crystal & system & method & remark & core-level Ti 2p3/2 binding energy (from the Fermi level, calibrated to one measured line) [eV] & core-level Ti 2p3/2 binding-energy shift (relative to the substrate's own line) [eV] \\
\hline
pristine titanium (0001) substrate & surface Ti atom (bonded to 9 Ti, and to O of the adsorbate; level with the adsorbate-free surface's top heavy atom; one of 2 alike) beside the adsorbed product of the step H2O → OH* + H* (H2O dissociates at a bond to H), coverage 0.84 × 10¹⁴ cm⁻² & RPBE ΔSCF on r2SCAN+rVV10 geometries & its lab check passed, but had no case like this; the product may have lower forms & 453.82 & 0.08 \\